Calculated properties

1. Sc5Ir4Ag (space group P4/mmm, #123): r²SCAN absorptive part of the interband relative permittivity at 0.5 eV 61, absorptive part of the interband relative permittivity at 0.75 eV 67, absorptive part of the interband relative permittivity at 1 eV 67, absorptive part of the interband relative permittivity at 1.25 eV 41, absorptive part of the interband relative permittivity at 1.5 eV 25, absorptive part of the interband relative permittivity at 2 eV 12
2. PtAu2In2Bi2 (space group C2/m, #12): r2SCAN+rVV10 absorptive part of the interband relative permittivity at 0.5 eV 60, absorptive part of the interband relative permittivity at 0.75 eV 66, absorptive part of the interband relative permittivity at 1 eV 48, absorptive part of the interband relative permittivity at 1.25 eV 41, absorptive part of the interband relative permittivity at 1.5 eV 40, absorptive part of the interband relative permittivity at 2 eV 28
3. Hf6BP2 (space group P-62m, #189): r²SCAN absorptive part of the interband relative permittivity at 3 eV 11, absorptive part of the interband relative permittivity at 5 eV 13
4. Sc2Au2Zn (space group P4/mbm, #127): r²SCAN absorptive part of the interband relative permittivity at 3 eV 8.5, absorptive part of the interband relative permittivity at 5 eV 5.3
5. ScIr4CuGa2 (space group P4/mmm, #123): r²SCAN absorptive part of the interband relative permittivity at 0.5 eV 29, absorptive part of the interband relative permittivity at 0.75 eV 20, absorptive part of the interband relative permittivity at 1 eV 19, absorptive part of the interband relative permittivity at 1.25 eV 15, absorptive part of the interband relative permittivity at 1.5 eV 16, absorptive part of the interband relative permittivity at 2 eV 19
6. CaYAu6 (space group C2/m, #12): r²SCAN absorptive part of the interband relative permittivity at 3 eV 5.8, absorptive part of the interband relative permittivity at 5 eV 6.1
7. Mg2Ir3Sn2 (space group R-3m, #166): r²SCAN absorptive part of the interband relative permittivity at 3 eV 8.6, absorptive part of the interband relative permittivity at 5 eV 6.9
8. YIn2GeTe4 (space group P2/m, #10): r2SCAN+rVV10 absorptive part of the interband relative permittivity at 0.5 eV 19, absorptive part of the interband relative permittivity at 0.75 eV 15, absorptive part of the interband relative permittivity at 1 eV 8.5, absorptive part of the interband relative permittivity at 1.25 eV 6.5, absorptive part of the interband relative permittivity at 1.5 eV 16, absorptive part of the interband relative permittivity at 2 eV 25
9. Ba2InO4 (space group I4/mmm, #139): r²SCAN absorptive part of the interband relative permittivity at 0.5 eV 8.4, absorptive part of the interband relative permittivity at 0.75 eV 8.1, absorptive part of the interband relative permittivity at 1 eV 5.9, absorptive part of the interband relative permittivity at 1.25 eV 6.4, absorptive part of the interband relative permittivity at 1.5 eV 3.9, absorptive part of the interband relative permittivity at 2 eV 1.4
10. cubic Laves phase CaIr2: r²SCAN absorptive part of the interband relative permittivity at 3 eV 14, absorptive part of the interband relative permittivity at 5 eV 5.4
11. Pd5Ga (space group C2/m, #12): r²SCAN absorptive part of the interband relative permittivity at 0.5 eV 83, absorptive part of the interband relative permittivity at 0.75 eV 53, absorptive part of the interband relative permittivity at 1 eV 42, absorptive part of the interband relative permittivity at 1.25 eV 32, absorptive part of the interband relative permittivity at 1.5 eV 26, absorptive part of the interband relative permittivity at 2 eV 18
12. LaPd5Sn (space group P4/mmm, #123): r²SCAN absorptive part of the interband relative permittivity at 0.5 eV 9.8, absorptive part of the interband relative permittivity at 0.75 eV 11, absorptive part of the interband relative permittivity at 1 eV 23, absorptive part of the interband relative permittivity at 1.25 eV 26, absorptive part of the interband relative permittivity at 1.5 eV 24, absorptive part of the interband relative permittivity at 2 eV 22
13. LuCoGe2 (space group Cmcm, #63): r²SCAN absorptive part of the interband relative permittivity at 0.5 eV 40, absorptive part of the interband relative permittivity at 0.75 eV 28, absorptive part of the interband relative permittivity at 1 eV 19, absorptive part of the interband relative permittivity at 1.25 eV 16, absorptive part of the interband relative permittivity at 1.5 eV 16, absorptive part of the interband relative permittivity at 2 eV 11
14. Cu2AsTeSe2 (space group Cmc21): r²SCAN absorptive part of the interband relative permittivity at 3 eV 9.9, absorptive part of the interband relative permittivity at 5 eV 6.2
15. CaYNi2Ge4 (space group Amm2, #38): r²SCAN absorptive part of the interband relative permittivity at 0.5 eV 45, absorptive part of the interband relative permittivity at 0.75 eV 32, absorptive part of the interband relative permittivity at 1 eV 24, absorptive part of the interband relative permittivity at 1.25 eV 16, absorptive part of the interband relative permittivity at 1.5 eV 13, absorptive part of the interband relative permittivity at 2 eV 13
16. WTcIr2 (space group Cmcm, #63): r²SCAN absorptive part of the interband relative permittivity at 3 eV 37, absorptive part of the interband relative permittivity at 5 eV 15
17. Y3Ni8In (space group R3m, #160): r²SCAN absorptive part of the interband relative permittivity at 3 eV 13, absorptive part of the interband relative permittivity at 5 eV 7.7
18. Ti3Ir4Zn (space group Pmma, #51): r²SCAN absorptive part of the interband relative permittivity at 0.5 eV 49, absorptive part of the interband relative permittivity at 0.75 eV 32, absorptive part of the interband relative permittivity at 1 eV 30, absorptive part of the interband relative permittivity at 1.25 eV 27, absorptive part of the interband relative permittivity at 1.5 eV 24, absorptive part of the interband relative permittivity at 2 eV 25
19. V3W13 (space group Amm2, #38): r²SCAN absorptive part of the interband relative permittivity at 3 eV 21, absorptive part of the interband relative permittivity at 5 eV 22
20. ordered Ba0.2Sr0.8Mg (space group P4/mmm, #123): r²SCAN absorptive part of the interband relative permittivity at 0.5 eV 64, absorptive part of the interband relative permittivity at 0.75 eV 28, absorptive part of the interband relative permittivity at 1 eV 12, absorptive part of the interband relative permittivity at 1.25 eV 8.6, absorptive part of the interband relative permittivity at 1.5 eV 9.0, absorptive part of the interband relative permittivity at 2 eV 12
21. IrGe2 (space group C2/m): r²SCAN absorptive part of the interband relative permittivity at 3 eV 20, absorptive part of the interband relative permittivity at 5 eV 16
22. MoMnB2 (space group Amm2, #38): r²SCAN absorptive part of the interband relative permittivity at 3 eV 14, absorptive part of the interband relative permittivity at 5 eV 12
23. SrRh2Bi2 (space group P2_1/m, #11): r²SCAN absorptive part of the interband relative permittivity at 3 eV 7.1, absorptive part of the interband relative permittivity at 5 eV 7.6
24. TiCoPdSn (space group F-43m, #216): r²SCAN absorptive part of the interband relative permittivity at 0.5 eV 66, absorptive part of the interband relative permittivity at 0.75 eV 28, absorptive part of the interband relative permittivity at 1 eV 30, absorptive part of the interband relative permittivity at 1.25 eV 25, absorptive part of the interband relative permittivity at 1.5 eV 20, absorptive part of the interband relative permittivity at 2 eV 16